{"compound": "low-density non-crystalline InGaZnO4 (mass density 5.24 g/cm³)", "system": "O atom (neighbours Ga at 1.87 Å (which has 4 O), Zn at 2.04 Å (4 O), In at 2.25 Å (6 O), In at 2.25 Å (5 O); 3.89 Å from the defect) at an O vacancy holding one H (charge -1; as H on metal; the missing O was bonded to 2 In and 2 Zn; nearest metals Zn at 2.1 Å, In at 2.2 Å, In at 2.3 Å, Zn at 2.3 Å and Ga at 3.4 Å)", "method": "r²SCAN", "remark": "such values missed their lab check; a learned potential made the glass; it may ionize in a larger cell; metals trap two of the electrons, and in HSE06 such forms are almost never as stable as charge +1", "nuclear quadrupole coupling constant C_Q of ¹⁷O [MHz]": -1.51, "EFG tensor asymmetry": 0.67}